Computed values

| Crystal | Symmetry | Case | Theory | Result |
|---|---|---|---|---|
| W8Hg | I4/mmm | - | HISS | computed band gap 0.0 eV |
| Ge6STe5 | #164 | - | MACE-MPA-0 (machine-learned potential) | E_f -0.1 eV atom⁻¹ |
| LiIn3As2Te2 | #115 | - | DFT-r2SCAN | ρ 5.118 g cm⁻³; mean distance to the closest neighbouring atom 2.687 angstrom; cell parameter a 4.392 angstrom; lattice constant c 12.72 angstrom; ⟨d_NN⟩ (Li site, 4-fold coordination) 2.736 angstrom |
| GaAlN2 | P3m1 | at 6 GPa | DFT (LDA) | computed direct band gap 3.243 eV |